DFT results

Lu2Hf2O7 pyrochlore was studied in DD-RSH-CAM, where its calculated band gap equals 5.55 eV.
In experiments on unstrained BaBi2O6 (P-31m), the optical gap is 2.6 eV (diffuse reflectance). BaBi2O6 (P-31m) (on the lattice of SrBi2O6) was studied in HSE06, where its calculated band gap equals 2.96 eV.
Within HSE06, Rh5Cd (P4/mmm, #123) (+2.4% uniaxial strain along [110], other dimensions held) is found to have a calculated band gap of 0.00 eV.
half-Heusler TiRhSb was studied in rSCAN, where its calculated band gap equals 0.91 eV.
Within DSH, K2TlAsI6 (R3, #146) is found to have a calculated band gap of 2.28 eV.
Within HSE06, NaLiTeO4 (I-4) (+2.4% uniaxial strain along [110], other dimensions held) is found to have a calculated band gap of 4.80 eV.
Within evGW0@PBEsol, MgCd4Se5 (I-4) is found to have a calculated band gap of 1.76 eV.
Within LMBJ, Al2CO (R-3m, #166) (+2% biaxial strain in the (11-20) plane) is found to have a calculated band gap of 1.60 eV.
TiRuAl2 (F-43m, #216) was studied in TASK, where its calculated band gap equals 0.86 eV.
Within LDA, Ba2Cu2HfSe3S2 (C2/m) (remark: doubtful: the gap is so narrow that the bands may be crossed or inverted) is found to have a calculated band gap of 0.10 eV.
Within AM05, InB3N2Sb2 (P-4m2, #115) is found to have a calculated band gap of 0.00 eV.
Zr2AlC (R3m) (on the lattice of Ti2AlC) was studied in HSE06, where its calculated band gap equals 0.00 eV.
NiMnCr4Se8 (F-43m, #216) was studied in HSE06 (remark: doubtful), where its calculated band gap equals 0.00 eV.
SiGe9 (I-4m2) (-0.8% uniaxial strain along [110]) was studied in r2SCAN+rVV10, where its calculated band gap equals 0.49 eV.
Within rVV10, Al2B (P-3m1, #164) is found to have a calculated band gap of 0.00 eV.
Within r²SCAN, Hf2Mn3Ir (R-3m) (-3% biaxial strain in the (11-20) plane) (remark: not the ground state) is found to have a calculated band gap of 0.00 eV.
Within DD-r2SCANH, MgS (P4_2/mnm, #136) is found to have a calculated band gap of 5.58 eV.
Within rVV10, CdSn2I6 (C2/m, #12) (-1% uniaxial strain along [100]) is found to have a calculated band gap of 1.26 eV.
Within HSE06, TaAu6Al (P4/mmm, #123) is found to have a calculated band gap of 0.00 eV.
Ti2Pt2NiCuAl2 (P-4m2, #115) was studied in HSE06, where its calculated band gap equals 0.00 eV.
ordered VS1.5Te0.5 (P3m1, #156) (on the lattice of Ge2S3Te) was studied in PBEsol, where its calculated band gap equals 0.00 eV.
Within vdW-DF-C09, BaAgAl3 (I4mm, #107) (on the lattice of BaAgGa3) is found to have a calculated band gap of 0.00 eV.
Sr2Cu2CdO2Se2 (I4/mmm, #139) was studied in r2SCAN+rVV10, where its calculated band gap equals 0.45 eV.
Mg2C3 (Pnnm) (-3.6% biaxial strain in the (001) plane) was studied in HSE06, where its calculated band gap equals 2.84 eV.
TaV2MoO6 (R3, #146) was studied in r²SCAN (remark: doubtful), where its calculated band gap equals 0.82 eV.
Within HSE06, RbAuH3 (I4/mmm, #139) is found to have a calculated band gap of 3.17 eV.
CaMg2P2O8 (P-3, #147) was studied in optPBE-vdW, where its calculated band gap equals 4.91 eV.
Within HSE03, TiAs (P6_3/mmc, #194) (at 7.5 GPa) is found to have a calculated band gap of 0.00 eV.
W5NbRh2 (P-4m2, #115) was studied in r2SCAN-L, where its calculated band gap equals 0.00 eV.
Y3AlN4 (R3m) was studied in r2SCAN+D3(BJ), where its calculated band gap equals 1.97 eV.
Within HSE06+D3(BJ), BTe (P-3m1, #164) is found to have a calculated band gap of 2.28 eV.
Hf2IrAl3 (R-3m, #166) was studied in HSE06, where its calculated band gap equals 0.00 eV.